According to r²SCAN+rVV10, a short-circuited metal-insulator-metal stack (metal: Pt(111), insulator: wurtzite Al0.67Sc0.33N(0001)) (8 cation planes thick, ordered alloy with zigzag chains of the rarer cation, at -1% biaxial strain, fcc Pt strained to fit the film, abrupt single-domain model, planes counted from the interface that the polarization points away from) (remark: not checked against measurements) has a mean cation Bader charge in cation plane 7 of 2.23 e and a mean cation Bader charge in cation plane 8 of 2.18 e.
At the r²SCAN+rVV10 level, a shorted capacitor of polar (Pca21) Hf0.5Zr0.5O2 (001) between Mo(111) electrodes (8 cation planes thick, ordered alloy, bcc Mo strained to fit the film, abrupt single-domain model, polarization counted from cubic fluorite, planes counted from the interface that the polarization points away from) (remark: not checked against measurements; the electrode is strained by up to 6.3%; an electrode reconstructed) shows a mean cation Bader charge in cation plane 7 of 2.67 e and a mean cation Bader charge in cation plane 8 of 2.31 e.
At the r²SCAN+rVV10 level, a short-circuited TiN(111)/Hf0.5Zr0.5O2(001)/TiN(111) capacitor with a polar Pca2_1 film and Ti-terminated electrodes (8 cation planes thick, ordered alloy, rock-salt TiN strained to fit the film, abrupt single-domain model, polarization counted from cubic fluorite, polarized from bottom to top, with one O vacancy between cation planes 3 and 4 from the bottom, on a site that is threefold in the bulk, one per 79 Å², neutral cell, planes counted from the interface that the polarization points away from) (remark: not checked against measurements; the film became distorted at an interface) shows a mean cation Bader charge in cation plane 7 of 2.54 e and a mean cation Bader charge in cation plane 8 of 1.96 e.